Calculated properties

1. Sr2Ag4BiSb3 [P-4m2]: r2SCAN+rVV10 elastic constant C$_{11}$ 80.5 GPa, elastic constant C$_{12}$ 52.9 GPa, elastic constant C$_{13}$ 43.8 GPa, elastic constant C$_{33}$ 94.8 GPa, elastic constant C$_{44}$ 19.6 GPa, elastic constant C$_{66}$ 21.6 GPa
2. K2 Li1 P2 Sc1 [Ibam, orthorhombic]: r2SCAN+rVV10 m*$_{DOS}$ (electrons) 3.5 m₀, 300 K effective density of conduction-band states N$_{C}$ 1.6e+20 cm⁻³, spacing of the two lowest CBs 0.15 eV, effective mass (holes) 0.87 m₀, valence-band density-of-states effective mass 1.8 m₀, valence band effective density of states N$_{v}$ at 300 K 5.9e+19 cm⁻³
3. Ba1 Br8 Ga2 [P2/c, monoclinic]: r2SCAN+rVV10 V$_{zz}$(Ba) 4.11 ×10²¹ V/m², asymmetry parameter of the electric field gradient at Ba 0.80, magnitude of the Ba quadrupole coupling constant 23.5 MHz, highest nuclear quadrupole resonance frequency of barium 12.9 MHz, V$_{zz}$(Ga) -0.77 ×10²¹ V/m², asymmetry parameter of the electric field gradient at Ga 0.77
4. Ba2 Nb1 O6 Pd1 [Fm-3m, cubic]: DFT (r2SCAN) occupation n_5p per Ba atom 5.9, occupied Ba 5p band centre relative to E$_{F}$ -11.86 eV, occupation n_4d per Pd atom 8.1, occupied Pd 4d band centre relative to E$_{F}$ -3.90 eV, occupation n_4d per Nb atom 2.6, occupied Nb 4d band centre relative to E$_{F}$ -4.94 eV